Simulation summary

1. transition state in the aqueous cleavage of the Hf-O bond of Hf(OH)3-OHf(OH)3 (a cluster model of HfO2) by OH⁻, 4 further explicit waters, etchant at 1 mol/L, hydrolysis; at this point: Hf-O breaks: ωB97M-V/SMD//B3LYP-D4 WBI of the Hf–O bond to the leaving group 0.07, central Hf atomic charge (IAO) 1.77 e, IAO charge q(O) of the leaving atom -0.86 e
2. homogeneous gas reaction in which Ru(CO)3 oxidatively adds NH3 to afford RuH(NH2)(CO)3: PBE0-D3(BJ)//ωB97X-D3(BJ) (remark: the same calculation in ωB97M-V missed its lab check on activation energies) enthalpy of activation at 298 K (singlet pathway, from separated reactants) -31.2 kJ mol⁻¹
3. a free-standing (001) film of 8 cation layers cut from polar orthorhombic (Pca21) HfO2, polar axis c, 1×2 cell, with 1 × (O²⁻ added on the positive face and O²⁻ taken off on the negative face) per 52 Å² cell: LDA on r2SCAN+rVV10 geometries (remark: not checked against measurements) surface energy γ (mean of both faces) 2.23 J/m2, relative energy ΔE referenced to monoclinic P21/c bulk 503.6 meV per cation, bulk energy difference ΔE, parent phase minus monoclinic (P21/c) phase 48.6 meV per cation, vacuum level difference between the polar faces (positive minus negative) -0.06 eV
4. single silicon vacancy near the boundary between SiO2 and (001) Si0.75Ge0.25 epitaxially strained to Si, 3.3 Å into the Si0.75Ge0.25 from interface 2, at a site bonded to 1 Ge + 3 Si: HISS (remark: one site in one model; the defect moves or rebonds away from this site; a nearby site is lower; a lower state of another sort isn't counted; the same calculation in HSE06 missed its lab check) trap energy ET − EV for the 0/-1 transition, with respect to the Si0.75Ge0.25 valence band 0.00 eV
5. In-Ga-Zn oxide (amorphous, 1:2:1 metal atomic ratio), O atom (of a hydroxyl; neighbours Zn at 2.03 Å (which has 4 O), Zn at 2.05 Å (4 O), Zn at 2.17 Å (3 O); H at 0.966 Å; 0.97 Å from the defect) at an O vacancy holding two H (charge +2; as one H on metal and a hydroxyl; the missing O was bonded to 1 In, 2 Ga and 1 Zn; nearest metals Zn at 1.8 Å, In at 2.0 Å, Ga at 2.4 Å, Ga at 2.8 Å and Ga at 3.2 Å): r2SCAN ΔSCF (remark: a learned potential made the glass; includes a lasting rearrangement of the glass; without the cell's charged background, about 0.2 eV higher per unit of positive charge) O 1s XPS binding energy shift vs. the mean over O atoms in the defect-free film 2.08 eV
6. aqueous cleavage of the Ti-N bond of Ti(OOH)(OH)2-NHTi(OH)3 (a cluster model of titanium nitride in peroxide) by water, 3 further explicit waters, in pure water, hydrolysis: r2SCAN-D4/SMD//B3LYP-D4 (remark: this method missed its lab check; includes the metal's uptake of water; the metal may hold too few waters; forms with a further bridge, which can be much lower, were left out) ΔG of the reactant complex vs. separated reactants (25 °C) -16.0 kJ mol⁻¹, free-energy barrier from the separated reactants for Ti–O bond formation and Ti–N bond cleavage with hydrogen transfer at 25 °C 3.0 kJ mol⁻¹, Gibbs free energy change from the separated reactants to the product complex at 25 °C -87.2 kJ mol⁻¹
7. [FeF2(H2O)4] species in an aqueous medium, octahedral, quintet: B3LYP-D4/C-PCM with 12 explicit outer waters average Fe–F bond length 2.037 angstrom, mean bond length ⟨Fe–Ow⟩ 2.208 angstrom, hydrogen-bond number NHB (donor: solute, acceptor: outer waters) 8, total number of HBs accepted from the outer solvating waters 6
8. gaseous TiF4(AsH3), name: (arsine)tetrafluorotitanium: PBE0-D3(BJ)//ωB97X-D3(BJ) (remark: not checked against measurements) ionisation energy (vertical) 11.04 eV, AIE (cation is a loosely bound fragment complex) 9.47 eV, electron affinity at the fixed neutral geometry 0.56 eV, adiabatic electron affinity (EA_a) 1.59 eV, VDE of the anion 2.73 eV
9. gas-phase dissociation Hdmamp → (CH3)2NCHC(CH3)2OH + H, parent molecule: 1-dimethylamino-2-methyl-2-propanol: B2GP-PLYP-D3(BJ)//ωB97X-D3(BJ) (remark: not checked against measurements) BDE at 0 K 3.82 eV
10. clean (0001) surface of ruthenium, reaction Hf(MeCp)2Me(OMe) → C14H19HfO* + H* (by C-H scission; Hf(MeCp)2Me(OMe) = methoxo(methyl)bis(methylcyclopentadienyl)hafnium) at a full inhibitor layer of bis(dimethylamino)dimethylsilane (bound by SiMe2(NMe2)2 → SiC6H17N2* + ½ H2; 1.9 per nm²), 1.57 nm² cell: r2SCAN+rVV10 (remark: the inhibitors move aside, over an unknown barrier) Bader charge of the reacting C atom at the transition state -0.14 e, Bader charge of the reacting H atom at the transition state -0.05 e
11. NiAl (nickel monoaluminide) (Pm-3m, no. 221), brittle cleavage parallel to the (100) crystallographic plane, with a stepped cut in a cell of 2.86 × 5.72 Å: RPBE on rescaled r2SCAN geometries (remark: not checked against measurements; may be of another magnetic state) work of cleavage into two relaxed surfaces with the energetically most favourable structure found at the r2SCAN level 4.15 J/m2
12. the gas-phase dissociative ionization e⁻ + SiCpMe2 → SiCpMe⁺ + CH3 + 2 e⁻: CCSD(T)//ωB97X-D3(BJ) (remark: not checked against measurements) Eth (thermochemical, 0 K) 9.35 eV
13. the reaction Ti(N(CH3)2)2(NH)* + H* → Ti(N(CH3)2)(NH)* + HN(CH3)2* on N/Ti-terminated TiN(100): rev-vdW-DF2 (remark: this method missed its lab check; the saddle is only one stage's, and another may be higher; DFT didn't follow the whole path) activation barrier with respect to the separately adsorbed reactants 1.51 eV
14. a free-standing (111) film of 5 cation layers cut from polar orthorhombic (Pca21) ZrO2, polar axis c, with 1 NH3 taken up on each face per 46 Å² cell: r2SCAN+rVV10 (remark: not checked against measurements) average cation Bader charge in cation layer 1 (counted from the positive polar surface) 2.64 e, average cation Bader charge in cation layer 2 (counted from the positive polar surface) 2.68 e, average cation Bader charge in cation layer 3 (counted from the positive polar surface) 2.68 e, average cation Bader charge in cation layer 4 (counted from the positive polar surface) 2.68 e, average cation Bader charge in cation layer 5 (counted from the positive polar surface) 2.65 e
15. Cl in place of one Al atom 4.1 Å below the Al/Co-terminated CoAl(110) surface: rev-vdW-DF2 (remark: this method missed its lab check on pure metals) E_sub (Cl from HCl(g) − ½H2(g), Al to Al(s)) 5.29 eV
16. EtSH adsorbed on bare NiSi(010), in the setting Pnma, whose b is the shortest axis, coverage 0.89 per nm², intact: r2SCAN+rVV10 (remark: not checked against measurements; the thin slab distorts; the surface is metastable, as it has a lower form; at best metastable, as a reacted form is lower in r2SCAN+rVV10) adsorption energy E_ads (negative = exothermic) -1.20 eV